formula & symmetry & theory & result \\
\hline
La$_2$YPd$_4$Ge$_3$ & P$\bar{4}$m2 & DFT-r2SCAN & shear modulus G 19.6 GPa; A^U 1.2 \\
PdAuO$_2$ & P6$_3$/mmc & DFT-r2SCAN & shear modulus G 26.5 GPa; Young modulus 75.3 GPa; A^U 1.6 \\
Y$_2$Ir$_4$GaSn$_3$ & P$\bar{4}$m2 & DFT-r2SCAN & shear modulus G 13.9 GPa; Young modulus 40.5 GPa; A^U 4.3 \\
Ca2CuAu3Ga4 & P-4m2 & DFT-r2SCAN & shear modulus G 19.1 GPa; Young modulus 53.2 GPa; Poisson's ratio σ 0.39; A^U 0.50 \\
Ca$_2$Ni$_4$IrSb$_3$ & P$\bar{4}$m2 & DFT-r2SCAN & shear modulus G 24.4 GPa; Young modulus 67.9 GPa; Poisson's ratio σ 0.39; A^U 0.95 \\
Rh$_5$PtGa$_4$ & P4/mmm & DFT-r2SCAN & shear modulus G 81.5 GPa; Young modulus 217 GPa; Poisson's ratio σ 0.33; density 11.9 g cm⁻³; bulk modulus of elasticity 217 GPa; A^U 0.24 \\
Sr$_2$PtGa$_3$Al$_4$ & P$\bar{4}$m2 & DFT-r2SCAN & shear modulus G 24.0 GPa; Young modulus 64.4 GPa; A^U 1.0 \\
Ba8BiP4 & C2/m & r2SCAN+rVV10 & shear modulus G 6.8 GPa; Young modulus 18.0 GPa; A^U 1.2 \\